hexagonal WSiC2 (space group P6_3mc) ((10-10) in-plane biaxial strain of -1.2%) was studied in PET-MAD-S 1.6 (machine-learned potential), where its strain energy per atom equals 4.935 meV/atom and its average in-plane stress (tensile positive) equals -5.879 GPa.
Within PET-OMat-S (machine-learned potential), cubic CoZn (space group Pm-3m) is found to have a G_Hill of 55.55 GPa, a Young's modulus (Voigt–Reuss–Hill average) of 148.6 GPa, a c11 of 171.5 GPa, a c12 of 142.4 GPa, a c44 of 123.9 GPa and a Voigt-Reuss-Hill Poisson ratio ν_VRH of 0.337.
Within GGA-PBEsol, monoclinic AlGa5N6 (space group Cm) ((010) in-plane biaxial strain of +2.4%) is found to have a distance from Al to its farthest first-shell neighbor of 1.930 angstrom and a strain along the (010) plane normal of -1.180 %.
Hg4PbSiP4 (space group Amm2) (at 4 GPa) was studied in GGA-PBEsol, where its electronic DOS in a window of about ±0.2 eV centered on the Fermi energy equals 0.344 states/eV per atom.